Calculated properties

Y3MoC3 [Cmcm]
functional: HSE06
bulk modulus B0: 122 GPa

Fr2WBr6, thin (111)-oriented layer, ≈12-Å-thick layer with the outermost Br substituted by Cl, indices in the ordered crystal's lattice basis
functional: PBEsol
mean density of states in a window of roughly ±0.2 eV centred on EF: 1.435 states/eV per atom

Y2Sc3 [I4/mmm], tantalum replacing scandium (next to 8 Sc and 4 Y), site fraction 1/15
functional: r2SCAN
mean density of states in a window of roughly ±0.4 eV centred on EF: 1.547 states/eV per atom

Ti3TaGe2Si6 [C222], neutral silicon-on-germanium antisite, calculated in a cell of 24 atoms
functional: optB88-vdW
mean density of states in a window of roughly ±0.4 eV centred on EF: 0.300 states/eV per atom

Pd5Au2Zn2 [C2/m]
functional: r2SCAN+SOC
mean density of states in a window of roughly ±0.4 eV centred on EF: 0.467 states/eV per atom

(001)-oriented Ti3Cr2N5 surface [Immm], 14.6-Å-thick slab
functional: r2SCAN
nearest-neighbor distance averaged over all atoms: 2.053 angstrom
film thickness measured between the outermost atomic centers: 13.32 angstrom
shortest interatomic distance: 1.983 angstrom

Ca2Cu4AlGe3 [C222], cobalt replacing copper (site 2 of 3), site fraction 1/12
functional: HSE06
mean density of states in a window of roughly ±0.4 eV centred on EF: 0.330 states/eV per atom
DOS spin polarization near EF: -0.01 %
total spin magnetic moment of the cell: 1.964 μ_B
maximum local spin moment: 1.970 μ_B

K2Li2PbO4 [C2/m], neutral K interstitial, 27-atom cell
functional: AM05
calculated highest occupied to lowest unoccupied eigenvalue gap: 0.000 eV

Y9AgPd5Cu3 [Cm], dopants close together
functional: PBEsol
mean density of states in a window of roughly ±0.4 eV centred on EF: 0.692 states/eV per atom

CaMn6As4 [P-6m2], neutral Mn vacancy (11-fold site), 33-atom cell
functional: BEEF-vdW
remark: not the ground state
mean density of states in a window of roughly ±0.4 eV centred on EF: 0.740 states/eV per atom
DOS spin polarization near EF: -6.47 %
total spin magnetic moment of the cell: 48.32 μ_B
maximum local spin moment: 3.244 μ_B

(101)-oriented La5In3 surface [I4/mcm], 8.3-Å-thick slab
functional: r2SCAN
vacuum work function: 3.2 eV

(10-10)-oriented HfAuAl surface [P-62m], 17.5-Å-thick slab
functional: r2SCAN
nearest-neighbor distance averaged over all atoms: 2.665 angstrom
film thickness measured between the outermost atomic centers: 16.12 angstrom
shortest interatomic distance: 2.579 angstrom